DFT results

Crystal  System  Theory  Remark  Result
Ir(CO)<sub>3</sub>(a) → Ir(CO)<sub>2</sub>(a) + CO(a) on the iridium (111) surface  -  harmonic transition-state theory on RPBE//rev-vdW-DF2  -  log10(k<sub>f</sub>/s⁻¹) at 200 °C 12.4; log10(k<sub>f</sub>/s⁻¹) at 300 °C 12.5; log10(k<sub>f</sub>/s⁻¹) at 400 °C 12.6; lg(k<sub>rev</sub>/s⁻¹) at 300 °C, site-normalised, unit coverages 8.7
the reaction SiH3SiHSiH3* → SiH3SiH* + SiH3* on Si-terminated C54-TiSi2(111)  -  harmonic transition-state theory on r²SCAN+rVV10//rev-vdW-DF2  the same calculation in rev-vdW-DF2 missed its lab check on barriers; the saddle has no imaginary mode on a rigid slab  log10(k<sub>f</sub>/s⁻¹) at 200 °C 9.2; log10(k<sub>f</sub>/s⁻¹) at 300 °C 9.4; log10(k<sub>f</sub>/s⁻¹) at 400 °C 9.6; lg(k<sub>rev</sub>/s⁻¹) at 300 °C, site-normalised, unit coverages 8.0
reaction Ru(EtCp)2* → Ru(EtCp)* + (EtCp)* on Ru(10-15) precovered with 1.2 (EtCp) per nm²  in-plane cell area 1.69 nm²  harmonic transition-state theory on optB88-vdW//rev-vdW-DF2  the same calculation in rev-vdW-DF2 missed its lab check on clean surfaces' barriers; an adsorbed state may be short-lived; may be too fast, as any rise to the separated fragments isn't counted  log10(k<sub>f</sub>/s⁻¹) at 200 °C 12.2; log10(k<sub>f</sub>/s⁻¹) at 300 °C 12.3; log10(k<sub>f</sub>/s⁻¹) at 400 °C 12.4
reaction TiCpCl3* + H* → TiCpCl2* + HCl* on Al-terminated Al3Ti(110)  -  harmonic transition-state theory on RPBE//rev-vdW-DF2  only an estimate, as no saddle converged  200 °C forward rate constant per site at unit coverages, log10(k/s⁻¹) 1.2; 300 °C forward rate constant per site at unit coverages, log10(k/s⁻¹) 3.1; 400 °C forward rate constant per site at unit coverages, log10(k/s⁻¹) 4.5; lg(k<sub>rev</sub>/s⁻¹) at 300 °C, site-normalised, unit coverages 8.1
Co(0001): C<sub>2</sub>H<sub>2</sub>* → 2 CH*  -  harmonic transition-state theory on r²SCAN+rVV10//rev-vdW-DF2  the same calculation in rev-vdW-DF2 missed its lab check on barriers  log10(k<sub>f</sub>/s⁻¹) at 200 °C -3.4; log10(k<sub>f</sub>/s⁻¹) at 300 °C -0.5; log10(k<sub>f</sub>/s⁻¹) at 400 °C 1.6; lg(k<sub>rev</sub>/s⁻¹) at 300 °C, site-normalised, unit coverages 9.0; base-10 logarithm of the reactive sticking coefficient at 300 °C 0.0
MoO<sub>2</sub>(NH)Cl* → MoO<sub>2</sub>NCl* + H* on the Mo/N-terminated β-Mo<sub>2</sub>N(001) surface  -  harmonic transition-state theory on RPBE//rev-vdW-DF2  the program warned about an electronic state  log10(k<sub>f</sub>/s⁻¹) at 200 °C 0.0; log10(k<sub>f</sub>/s⁻¹) at 300 °C 2.3; log10(k<sub>f</sub>/s⁻¹) at 400 °C 4.0
SiI<sub>2</sub>* → SiI* + I* on Mo(111)  -  harmonic transition-state theory on optB88-vdW//rev-vdW-DF2  the same calculation in rev-vdW-DF2 missed its lab check on barriers; the path may rise further; only an estimate, as no saddle converged; a reactant or product has no intact minimum; further bonds break past the saddle  log10(k<sub>f</sub>/s⁻¹) at 200 °C 12.2; log10(k<sub>f</sub>/s⁻¹) at 300 °C 12.2; log10(k<sub>f</sub>/s⁻¹) at 400 °C 12.2; base-10 logarithm of the reactive sticking coefficient at 300 °C 0.0
CH<sub>3</sub>NC(CH<sub>3</sub>)NC(a) → CH<sub>3</sub>CNCH<sub>3</sub>(a) + CN(a) on the copper (111) surface  -  harmonic transition-state theory on RPBE//rev-vdW-DF2  -  log10(k<sub>f</sub>/s⁻¹) at 200 °C -3.3; log10(k<sub>f</sub>/s⁻¹) at 300 °C -0.4; log10(k<sub>f</sub>/s⁻¹) at 400 °C 1.7; lg(k<sub>rev</sub>/s⁻¹) at 300 °C, site-normalised, unit coverages -0.1
reaction Si2H6* → SiH3SiH2* + H* on Si-terminated CoSi2(111) precovered with 6.3 CH2CHCH2 per nm²  in-plane cell area 1.12 nm²  harmonic transition-state theory on rev-vdW-DF2  this method missed its lab check on clean surfaces' barriers; the surface itself rearranges; the search may have missed a lower arrangement of the layer; the barrier may be too low, as DFT didn't follow the whole path; a lower path may have been missed  log10(k<sub>f</sub>/s⁻¹) at 200 °C -10.7; log10(k<sub>f</sub>/s⁻¹) at 300 °C -6.9; log10(k<sub>f</sub>/s⁻¹) at 400 °C -4.3; base-10 logarithm of the reaction probability per incident gas molecule at 300 °C, if not blocked by the layer -18.8
the reaction CH3CHCH* → CH3CCH* + H* on Ni/Si-terminated NiSi(111)  -  harmonic transition-state theory on RPBE//rev-vdW-DF2  -  log10(k<sub>f</sub>/s⁻¹) at 200 °C -1.3; log10(k<sub>f</sub>/s⁻¹) at 300 °C 1.2; log10(k<sub>f</sub>/s⁻¹) at 400 °C 3.0; lg(k<sub>rev</sub>/s⁻¹) at 300 °C, site-normalised, unit coverages 0.5
AlClI<sub>2</sub>(ads) → AlI<sub>2</sub>(ads) + Cl(ads) on RhAl(110) with mixed Al/Rh termination  -  harmonic transition-state theory on optB88-vdW//rev-vdW-DF2  the same calculation in rev-vdW-DF2 missed its lab check on barriers; a pose with a barely broken bond is lower; the saddle has no imaginary mode on a rigid slab  log10(k<sub>f</sub>/s⁻¹) at 200 °C 10.8; log10(k<sub>f</sub>/s⁻¹) at 300 °C 11.0; log10(k<sub>f</sub>/s⁻¹) at 400 °C 11.2; lg(k<sub>rev</sub>/s⁻¹) at 300 °C, site-normalised, unit coverages 11.9
the reaction CHC* → CH* + C* on Al/Sc-terminated Al3Sc(111)  -  harmonic transition-state theory on rev-vdW-DF2  this method missed its lab check on barriers  log10(k<sub>f</sub>/s⁻¹) at 200 °C 1.6; log10(k<sub>f</sub>/s⁻¹) at 300 °C 3.7; log10(k<sub>f</sub>/s⁻¹) at 400 °C 5.1
SiHF* → SiH* + F* on Rh(111)  -  harmonic transition-state theory on r²SCAN+rVV10//rev-vdW-DF2  the same calculation in rev-vdW-DF2 missed its lab check on barriers; the slab's lower magnetic state isn't used  log10(k<sub>f</sub>/s⁻¹) at 200 °C 0.5; log10(k<sub>f</sub>/s⁻¹) at 300 °C 2.6; log10(k<sub>f</sub>/s⁻¹) at 400 °C 4.1; lg(k<sub>rev</sub>/s⁻¹) at 300 °C, site-normalised, unit coverages 10.3
reaction Ti(CH3NCH2)(N(CH3)2)2(Cp)* → Ti(N(CH3)2)2(Cp)* + CH3NCH2* on N/Ti-terminated TiN(100)  -  harmonic transition-state theory on rev-vdW-DF2  this method missed its lab check on barriers  log10(k<sub>f</sub>/s⁻¹) at 200 °C -3.0; log10(k<sub>f</sub>/s⁻¹) at 300 °C 0.0; log10(k<sub>f</sub>/s⁻¹) at 400 °C 2.0; lg(k<sub>rev</sub>/s⁻¹) at 300 °C, site-normalised, unit coverages -2.6
reaction Mo((CH3)3CN)* → Mo* + (CH3)3CN* on Si-terminated tetragonal MoSi2(112)  -  harmonic transition-state theory on rev-vdW-DF2  this method missed its lab check on barriers; a much lower path may exist  log10(k<sub>f</sub>/s⁻¹) at 200 °C -4.6; log10(k<sub>f</sub>/s⁻¹) at 300 °C -1.6; log10(k<sub>f</sub>/s⁻¹) at 400 °C 0.5; lg(k<sub>rev</sub>/s⁻¹) at 300 °C, site-normalised, unit coverages 1.5
reaction Al(C2H5)(dmap)* → Al(C2H5)* + dmap* on Al-terminated θ-CuAl2(001)  dmap: 1-dimethylamino-2-propoxide  harmonic transition-state theory on RPBE//rev-vdW-DF2  DFT didn't follow the whole path  log10(k<sub>f</sub>/s⁻¹) at 200 °C 1.7; log10(k<sub>f</sub>/s⁻¹) at 300 °C 3.7; log10(k<sub>f</sub>/s⁻¹) at 400 °C 5.0; lg(k<sub>rev</sub>/s⁻¹) at 300 °C, site-normalised, unit coverages 5.7
the reaction Pt(acac)* + H* → Pt* + Hacac* on Si-terminated PtSi(011) (axes b < a < c)  Hacac: acetylacetone (enol), acac: acetylacetonate  harmonic transition-state theory on r²SCAN+rVV10//rev-vdW-DF2  the same calculation in rev-vdW-DF2 missed its lab check on barriers; the barrier may be far too high, as the path may not begin at the reactant's lowest pose  200 °C forward rate constant per site at unit coverages, log10(k/s⁻¹) -9.1; 300 °C forward rate constant per site at unit coverages, log10(k/s⁻¹) -4.9; 400 °C forward rate constant per site at unit coverages, log10(k/s⁻¹) -1.9; lg(k<sub>rev</sub>/s⁻¹) at 300 °C, site-normalised, unit coverages 6.0
CH<sub>2</sub>CH(O)CH<sub>2</sub>NC(ads) → CH<sub>2</sub>CHCH<sub>2</sub>NC(ads) + O(ads) on Ni-terminated δ-Ni<sub>2</sub>Si(100) (axes b < a < c)  -  harmonic transition-state theory on rev-vdW-DF2  this method missed its lab check on barriers  log10(k<sub>f</sub>/s⁻¹) at 200 °C 8.3; log10(k<sub>f</sub>/s⁻¹) at 300 °C 9.2; log10(k<sub>f</sub>/s⁻¹) at 400 °C 9.8; lg(k<sub>rev</sub>/s⁻¹) at 300 °C, site-normalised, unit coverages 1.9
reaction Ru(acac)2(CO)* → Ru(acac)2* + CO* on Al-terminated RuAl(100)  acac: acetylacetonate  harmonic transition-state theory on optB88-vdW//rev-vdW-DF2  the same calculation in rev-vdW-DF2 missed its lab check on barriers; the saddle has no imaginary mode on a rigid slab  log10(k<sub>f</sub>/s⁻¹) at 200 °C -3.7; log10(k<sub>f</sub>/s⁻¹) at 300 °C -0.9; log10(k<sub>f</sub>/s⁻¹) at 400 °C 1.1; lg(k<sub>rev</sub>/s⁻¹) at 300 °C, site-normalised, unit coverages 5.0
the reaction SiN(C(CH3)(NCH(CH3)2))(CH(CH3)2)* → iPr-amd* + Si* on Co/Si-terminated CoSi(100)  iPr-amd: N,N'-diisopropylacetamidinate  harmonic transition-state theory on optB88-vdW//rev-vdW-DF2  the same calculation in rev-vdW-DF2 missed its lab check on barriers; no saddle, as the path falls straight to the products  log10(k<sub>f</sub>/s⁻¹) at 200 °C 11.0; log10(k<sub>f</sub>/s⁻¹) at 300 °C 11.1; log10(k<sub>f</sub>/s⁻¹) at 400 °C 11.3; lg(k<sub>rev</sub>/s⁻¹) at 300 °C, site-normalised, unit coverages 6.5
cleavage of the Al–CH<sub>3</sub>CH(CH<sub>2</sub>)CH<sub>3</sub> bond in adsorbed Al(CH<sub>3</sub>CH(CH<sub>2</sub>)CH<sub>3</sub>)F<sub>2</sub>, yielding AlF<sub>2</sub>* + CH<sub>3</sub>CH(CH<sub>2</sub>)CH<sub>3</sub>*, on Al/Ni-terminated NiAl(110)  -  harmonic transition-state theory on RPBE//rev-vdW-DF2  -  log10(k<sub>f</sub>/s⁻¹) at 200 °C 3.1; log10(k<sub>f</sub>/s⁻¹) at 300 °C 4.8; log10(k<sub>f</sub>/s⁻¹) at 400 °C 6.0; lg(k<sub>rev</sub>/s⁻¹) at 300 °C, site-normalised, unit coverages 10.5; base-10 logarithm of the reactive sticking coefficient at 300 °C -6.1
AlI<sub>4</sub>* → AlI<sub>3</sub>* + I* step on the Al-terminated γ-TiAl(110) slab  -  harmonic transition-state theory on r²SCAN+rVV10//rev-vdW-DF2  the same calculation in rev-vdW-DF2 missed its lab check on barriers; the slab's lower magnetic state isn't used; a reactant or product has no intact minimum  log10(k<sub>f</sub>/s⁻¹) at 200 °C 11.7; log10(k<sub>f</sub>/s⁻¹) at 300 °C 11.8; log10(k<sub>f</sub>/s⁻¹) at 400 °C 11.8